Computed values

- D022 vanadium trialuminide, biaxially strained by +1.2% in the (001) plane: r2SCAN meta-GGA atomic volume 15 Å3/atom